Simulation summary

At the BEEF-vdW on rev-vdW-DF2 geometries level, an ordered monolayer of the phosphonic acid C6H6F9O3P (R-PO(OH)2 → RPO3H* + H*, R = 1H,1H,2H,2H-perfluorohexyl, H* on a surface anion) on bare α-Al2O3(0001) (3.41 molecules per nm², 2 per cell) (remark: this kind of calculation missed its lab check; such changes were mostly too negative; protons moved, so the layer isn't quite the equation's product; includes a rearrangement of the surface) shows a work function shift ΔΦ on coating (vacuum-level step, excluding band bending) of 2.16 eV.

According to rev-vdW-DF2, an ordered monolayer of the thiol C6H5F9S (R-SH → RS* + ½ H2, R = 1H,1H,2H,2H-perfluorohexyl) on pristine W(110) (3.54 molecules per nm², 1 per cell) (remark: this kind of calculation missed its lab check; such changes were mostly too negative) has a work function difference (coated minus uncoated) of -0.28 eV.

At the r²SCAN+rVV10 on rev-vdW-DF2 geometries level, an ordered monolayer of the carboxylic acid C11H5F17O2 (R-COOH → RCOO* + H*, R = 1H,1H,2H,2H-perfluorodecyl, H* on a surface anion) on clean monoclinic HfO2(001) (2.53 molecules per nm², 2 per cell) (remark: this kind of calculation missed its lab check; such changes were mostly too negative; includes a rearrangement of the surface) shows a work function shift ΔΦ on coating (vacuum-level step, excluding band bending) of -0.97 eV.

At the rev-vdW-DF2 level, an ordered monolayer of the alkyne C12H5F17 (R-C≡CH → RCC* + ½ H2, R = 1H,1H,2H,2H-perfluorodecyl) on bare Cu(111) (2.6 molecules per nm², 1 per cell) (remark: this kind of calculation missed its lab check; such changes were mostly too negative) shows a work function difference (coated minus uncoated) of -0.16 eV.

According to optB88-vdW on rev-vdW-DF2 geometries, an ordered monolayer of the thiol C11H24S (R-SH → RS* + ½ H2, R = undecyl) on bare Mo(110) (3.58 molecules per nm², 1 per cell) (remark: this kind of calculation missed its lab check; such changes were mostly too negative; noisy by about 0.05 eV) has a work function difference (coated minus uncoated) of -1.49 eV.

According to r²SCAN+rVV10 on rev-vdW-DF2 geometries, an ordered monolayer of the phosphonic acid C18H39O3P (R-PO(OH)2 → RPO3H* + H*, R = octadecyl, H* on a surface anion) on clean (111) facet of Cu2O (3.23 molecules per nm², 1 per cell) (remark: this kind of calculation missed its lab check; such changes were mostly too negative; a non-stoichiometric surface may be more stable; includes a rearrangement of the surface) has a work function shift ΔΦ on coating (vacuum-level step, excluding band bending) of -0.89 eV.

According to r²SCAN+rVV10 on rev-vdW-DF2 geometries, an ordered monolayer of the thiol C12H10S (R-SH → RS* + H*, R = biphenyl-4-yl, H* on a surface anion) on clean anatase TiO2(101) surface (5.17 molecules per nm², 2 per cell) (remark: this kind of calculation missed its lab check; such changes were mostly too negative) has a work function shift ΔΦ on coating (vacuum-level step, excluding band bending) of -0.92 eV.

At the r²SCAN+rVV10 on rev-vdW-DF2 geometries level, an ordered monolayer of the phosphonic acid C8H19O3P (R-PO(OH)2 → RPO3H* + ½ H2, R = octyl) on pristine Ru(0001) (3.17 molecules per nm², 1 per cell) (remark: this kind of calculation missed its lab check; such changes were mostly too negative) shows a work function difference (coated minus uncoated) of -2.10 eV.

According to BEEF-vdW on rev-vdW-DF2 geometries, an ordered monolayer of the sulfonic acid C6H6O3S (R-SO3H → RSO3* + H*, R = phenyl, H* on a surface anion) on clean monoclinic WO3(001) (3.69 molecules per nm², 2 per cell) (remark: this kind of calculation missed its lab check; such changes were mostly too negative; protons moved, so the layer isn't quite the equation's product) has a work function shift ΔΦ on coating (vacuum-level step, excluding band bending) of -2.56 eV.

At the BEEF-vdW on rev-vdW-DF2 geometries level, an ordered monolayer of the thiol C8H18S (R-SH → RS* + ½ H2, R = octyl) on bare Ir(111) (4.49 molecules per nm², 2 per cell) (remark: this kind of calculation missed its lab check; such changes were mostly too negative) shows a work function difference (coated minus uncoated) of -1.95 eV.